{"formula": "α-As2Te3", "sg": "C2/m", "case": "Fe on As's site, on the 4i site with 6 Te neighbours at a mean 2.88 Å", "xc": "r2SCAN+rVV10", "remark": "this charge state isn't settled", "nearest-neighbor Fe-Te distance (charge state +2) [Å]": 2.52, "Δr(Fe) from the lattice site, q = +2 [Å]": 0.06, "nearest-neighbor Fe-Te distance (charge state +1) [Å]": 2.59, "Δr(Fe) from the lattice site, q = +1 [Å]": 0.10, "nearest-neighbor Fe-Te distance (charge state 0) [Å]": 2.59, "Δr(Fe) from the lattice site, q = 0 [Å]": 0.12}
{"formula": "dissociation of adsorbed HCHO into adsorbed CH2 and O on C2H5-precovered Ru(0001) (5.9 C2H5 per nm²)", "case": "1.02 nm² cell", "xc": "harmonic transition-state theory on RPBE//rev-vdW-DF2", "remark": "any barrier to entering the layer is left out", "log10 γ (reaction probability per gas-phase collision with the surface, no blocking by the layer, 300 °C)": -14.1}
{"formula": "amorphous Ga-Zn oxide (Ga:Zn = 2:1)", "case": "O atom (bonded to 2 Ga and 2 Zn at 1.88 to 2.11 Å), defect-free, quenched sample 6", "xc": "LAK on r2SCAN geometries", "remark": "such values missed their lab check; a learned potential made the glass", "electric quadrupole coupling constant C_Q of the O-17 nucleus [MHz]": 1.99}
{"formula": "amorphous In-Zn mixed oxide with a molar In-to-Zn ratio of 1:1", "case": "In atom (bonded to 6 O; 3.56 Å from the defect) at an O vacancy holding two H (charge +2; as one H on metal and a hydroxyl; the missing O was bonded to 3 In and 1 Zn; nearest metals Zn at 1.8 Å, In at 2.2 Å, In at 2.3 Å, In at 2.8 Å and In at 3.0 Å)", "xc": "HSE06 on r2SCAN geometries", "remark": "such values missed their lab check, which had only other elements; a learned potential made the glass", "QCC C_Q for In-115 [MHz]": 250}
{"formula": "oxidative addition CoH(PF3)3(g) + NH3(g) → CoH2(NH2)(PF3)3(g)", "xc": "ωB97X-D3(BJ)", "remark": "a species has a lower, rearranged form; the path may end in a higher isomer of the product; a species is a high-lying quintet, not what would really form", "q(Co) (Hirshfeld, product) [e]": 0.06}
{"formula": "B4 zinc(II) oxide", "case": "rhenium-on-zinc substitution (ReZn), charge +2, spin 3/2, about Cs symmetry, nucleus: Zn with 4 O at 1.96 to 2.07 Å, 3.47 Å from the atom with the most spin, mean of 2 alike", "xc": "PBEsol on HSE06 geometries", "remark": "another electronic state than HSE06's; the isotropic part lacks core polarization", "a_iso(⁶⁷Zn) [MHz]": 7.01, "Zn-67 anisotropic HFCC A_dip (A∥ = A_iso + 2A_dip) [MHz]": 0.35}
{"formula": "hexagonal gallium(III) nitride", "case": "arsenic–manganese complex (AsN–MnGa), charge -1, spin 5/2, about C3v symmetry, nucleus: Ga with 4 N at 1.90 to 1.96 Å, 3.23 Å from the atom with the most spin, mean of 6 alike", "xc": "DFT-HSE06", "CQ(⁶⁹Ga) [MHz]": -15.8, "η_EFG": 0.37, "net spin within the atom's Voronoi cell [electrons]": 0.009, "s-orbital spin population in the atom's PAW sphere [electrons]": 0.003, "p contribution to the site's PAW-sphere spin magnetisation [electrons]": 0.003, "integrated d spin density inside the atomic PAW sphere [electrons]": 0.002}
{"formula": "glassy Ga2O3", "case": "Ga atom (bonded to 4 O; 3.78 Å from the defect) at an O vacancy with one H 2.3 Å away (charge -1; as H on metal; the missing O was bonded to 3 Ga; the metals nearest to the vacant site are Ga at 1.0 Å, Ga at 1.7 Å, Ga at 3.0 Å, Ga at 3.5 Å and Ga at 3.6 Å)", "xc": "HSE06 on r2SCAN geometries", "remark": "such values missed their lab check; a learned potential made the glass; metals trap two of the electrons; includes a lasting rearrangement of the glass", "quadrupole interaction constant C_Q of the ⁷¹Ga nucleus [MHz]": -29.0}
{"formula": "antipolar orthorhombic (Pbca) Hf0.5Zr0.5O2 with Mg on 6.25% of the cation sites and compensating vacancies on 3.12% of the O sites", "case": "clamped to the polar phase's (001) plane at 0% biaxial strain, in its own lowest orientation, one quasi-random Hf15Zr15Mg2O62 cell", "xc": "HSE06 on r2SCAN+rVV10 geometries", "remark": "not checked against measurements", "shift of the highest occupied level from its position in the polar Pca2_1 film, using anion alignment [eV]": -0.06, "conduction band minimum relative to that of the polar Pca21 film (aligned at the anions) [eV]": -0.10}
{"formula": "monoclinic P21/c Hf0.5Zr0.5O2 with 3.12% Mg substitution on the cation sublattice and, on the O sublattice, 1.56% charge-compensating plus 1.56% uncompensated vacancies", "case": "stress-free, one quasi-random Zr16Hf15MgO62 cell", "xc": "DFT (LDA)", "remark": "not checked against measurements", "direction-averaged clamped-strain static permittivity": 18.3, "orientationally averaged ε∞": 5.27, "ε_min^S (static, smallest principal value)": 15.1, "middle eigenvalue of the static dielectric tensor at fixed strain": 19.0, "greatest principal value of the static relative permittivity tensor at zero strain change": 20.7}
{"formula": "an O vacancy with added F near the interface of SiO2 on Si0.75Ge0.25(001) strained to Si", "case": "0.4 Å into the amorphous SiO2 from interface 1", "xc": "HISS", "remark": "one site in one model; not checked against measurements", "detachment energy of fluorine as a free atom, with the charge state staying at +1 [eV]": 7.54, "F binding energy Eb (free-atom reference, EF at the Si0.75Ge0.25 VBM, positive = bound) [eV]": 4.94, "fluorine binding energy referenced to the isolated atom (Fermi energy at the center of the Si0.75Ge0.25 bandgap, positive if favorable) [eV]": 4.36}
{"formula": "ZrO2", "sg": "P42/nmc", "case": "Al on Zr's site", "xc": "DFT-r2SCAN", "Δr(Al) from the lattice site, q = +3 [Å]": 0.45}